Simulation summary

Ni₂V₂Ta₂O₉ [P3̄c1] | PBE+U | largest on-site spin moment: 2.620 μB
Fe₃Nb₄O₁₂F₂ [R3̄m] | r²SCAN | largest on-site spin moment: 3.710 μB
MnH₂O₂ [P3̄m1], using the MgH₂O₂ cell parameters | revTPSS | largest on-site spin moment: 4.453 μB; vs experimental value: unstrained MnH2O2 (trigonal, P-3m1): ordered moment = 4.9 μB (for Mn, 4.2 K)
KVF6 [P42/mcm] | PBE+U | largest on-site spin moment: 0.000 μB
CdMnO₂ [R3̄m], biaxially strained by +2.4% in the (0001) plane | r²SCAN | largest on-site spin moment: 4.522 μB
FeB2N3 [R32], -0.8% biaxial strain in the (0001) plane | rev-vdW-DF2 | largest on-site spin moment: 0.692 μB | strain energy per atom: 2.418 meV per atom | mean biaxial stress (tension positive): -5.263 GPa
SrFeCu₉P₄ [C2/m] | PBE | largest on-site spin moment: 1.250 μB
BaMnO₃ [P6₃mc], AFM, alternating (101̄0) planes | PBE | largest on-site spin moment: 2.808 μB; vs experimental value: BaMnO3 (hexagonal, P63/mmc): ordered moment = 3 μB (for Mn, 1.8 K)
RbNa₂CoO₃ [Pmmn] | r²SCAN | largest on-site spin moment: 2.790 μB
Ca₂CoReO₆ [P2₁/c] | r²SCAN | largest on-site spin moment: 2.520 μB
Ca₅TiMn₄O₁₅ [Pmm2] | PBE+U | largest on-site spin moment: 3.030 μB
Bi2FeAlO6 [R3] | RPBE (remark: not the ground state) | largest on-site spin moment: 3.745 μB